Computed values

LAK run on BaGa2H2 (space group P-3m1) (remark: doubtful: it includes the strain energy of another functional's geometry) finished: formation energy = -0.5 eV/atom
GLLB-SC run on CdGeN2 (space group R-3m), using the ZnGeN2 cell parameters finished: electron effective mass = 0.20 m_e
PBE run on fcc Al, pressurized to 10 GPa finished: bulk modulus = 121 GPa [experiment: Al (Fm-3m) at ambient pressure: bulk modulus 75 GPa (adiabatic)]
PBE run on cubic V3Si finished: density of states within about 0.2 eV of the Fermi level = 1.485 states/eV per atom